Calculated properties

r2SCAN on r2SCAN+rVV10 geometries run on adsorbate-free Co(0001), surface Co atom (bonded to H and 9 Co, and to O of the adsorbate; 0.1 Å above the adsorbate-free surface's top heavy atom) beside the adsorbed product of the step OMe* → H2C=O* + H* (earlier: OMe is adsorbed alone), areal coverage of 1.19 per square nanometer (remark: the product may have lower forms) finished: Bader effective charge of cobalt in the ground state = 0.27 e, q_Bader(Co) with the core hole (hole charge included) = 0.11 e, ground-state spin moment on the cobalt atom = 1.91 Bohr magnetons, spin moment on the cobalt atom in the core-hole final state = 0.54 Bohr magnetons